DFT results

We ran r²SCAN+rVV10 on Bi$_4$Au$_3$ in C2/m and found that its interband ε$_2$ at 3 eV is 7.3 and its interband ε$_2$ at 5 eV is 3.6. When ZnCuCa$_4$ in P4/mmm is calculated with DFT (r2SCAN), the interband ε$_2$ at 0.5 eV is 57, the interband ε$_2$ at 0.75 eV is 19, the interband ε$_2$ at 1 eV is 15, the interband ε$_2$ at 1.25 eV is 14, the interband ε$_2$ at 1.5 eV is 13 and the interband ε$_2$ at 2 eV is 5.9. When Au$_4$MnHf in P4/mmm is calculated with DFT (r2SCAN), the interband ε$_2$ at 3 eV is 13 and the interband ε$_2$ at 5 eV is 11. When IrTa$_4$ in I4/m is calculated with DFT (r2SCAN), the interband ε$_2$ at 0.5 eV is 120, the interband ε$_2$ at 0.75 eV is 68, the interband ε$_2$ at 1 eV is 54, the interband ε$_2$ at 1.25 eV is 44, the interband ε$_2$ at 1.5 eV is 33 and the interband ε$_2$ at 2 eV is 27. We ran DFT (r2SCAN) on Al$_3$Pd$_2$Ti in P4/mmm and found that its interband ε$_2$ at 3 eV is 12 and its interband ε$_2$ at 5 eV is 7.2. We ran DFT (r2SCAN) on GaCuPdSc in F$\bar{4}$3m and found that its interband ε$_2$ at 0.5 eV is 74, its interband ε$_2$ at 0.75 eV is 33, its interband ε$_2$ at 1 eV is 14, its interband ε$_2$ at 1.25 eV is 30, its interband ε$_2$ at 1.5 eV is 26 and its interband ε$_2$ at 2 eV is 9.6. We ran r²SCAN+rVV10 on KLiSe2 in I-42d and found that its interband ε$_2$ at 3 eV is 1.5 and its interband ε$_2$ at 5 eV is 1.4. When AlGa$_2$AgCa in I$\bar{4}$m2 is calculated with DFT (r2SCAN), the interband ε$_2$ at 0.5 eV is 20, the interband ε$_2$ at 0.75 eV is 24, the interband ε$_2$ at 1 eV is 20, the interband ε$_2$ at 1.25 eV is 13, the interband ε$_2$ at 1.5 eV is 12 and the interband ε$_2$ at 2 eV is 20. We ran DFT (r2SCAN) on Cu$_3$AgS$_3$ in R$\bar{3}$ and found that its interband ε$_2$ at 0.5 eV is 41, its interband ε$_2$ at 0.75 eV is 16, its interband ε$_2$ at 1 eV is 10, its interband ε$_2$ at 1.25 eV is 4.4, its interband ε$_2$ at 1.5 eV is 2.2 and its interband ε$_2$ at 2 eV is 0.54. We ran DFT (r2SCAN) on CaCu5-type Pt$_5$Nd and found that its interband ε$_2$ at 3 eV is 14 and its interband ε$_2$ at 5 eV is 7.3. When NiCuGaAl in F-43m is calculated with DFT (r2SCAN), the interband ε$_2$ at 0.5 eV is 5.5, the interband ε$_2$ at 0.75 eV is 3.4, the interband ε$_2$ at 1 eV is 3.5, the interband ε$_2$ at 1.25 eV is 2.1, the interband ε$_2$ at 1.5 eV is 2.2 and the interband ε$_2$ at 2 eV is 26. When Cu3MgNi4O12 in Im-3 is calculated with r²SCAN+U, the interband ε$_2$ at 3 eV is 7.8 and the interband ε$_2$ at 5 eV is 3.8. We ran DFT (r2SCAN) on AlB in R3m and found that its interband ε$_2$ at 0.5 eV is 11, its interband ε$_2$ at 0.75 eV is 23, its interband ε$_2$ at 1 eV is 39, its interband ε$_2$ at 1.25 eV is 55, its interband ε$_2$ at 1.5 eV is 50 and its interband ε$_2$ at 2 eV is 26. When In$_5$Mg$_2$Ca in I4/mmm is calculated with DFT (r2SCAN), the interband ε$_2$ at 0.5 eV is 129, the interband ε$_2$ at 0.75 eV is 75, the interband ε$_2$ at 1 eV is 52, the interband ε$_2$ at 1.25 eV is 45, the interband ε$_2$ at 1.5 eV is 30 and the interband ε$_2$ at 2 eV is 18. When Ga$_5$Cu$_6$Sr$_3$ in Immm is calculated with DFT (r2SCAN), the interband ε$_2$ at 3 eV is 8.6 and the interband ε$_2$ at 5 eV is 5.0. We ran DFT (r2SCAN) on Hf6AlSn in P4/mmm and found that its interband ε$_2$ at 0.5 eV is 76, its interband ε$_2$ at 0.75 eV is 53, its interband ε$_2$ at 1 eV is 50, its interband ε$_2$ at 1.25 eV is 42, its interband ε$_2$ at 1.5 eV is 31 and its interband ε$_2$ at 2 eV is 22.